Computed values

| compound | symmetry | case | theory | surface energy σ [J m-2] |
|---|---|---|---|---|
| tetragonal Sc$_2$RuAg$_3$ | P4/mmm | (101) slab, ScAg termination above RuAg | r2SCAN | 1.52 |